Calculated properties

With PBEsol+DMFT at 600 K with a fixed double counting, we obtain for orthorhombic ZrMnSi (Pnma, No. 62) (double counting: fixed, bands: pbesol, kelvin: 600) a share of the density of states projected onto magnetic ions at the poorer gap edge in dynamical mean-field theory (0 if there is no gap or a wide band sets it) of 0.00 %.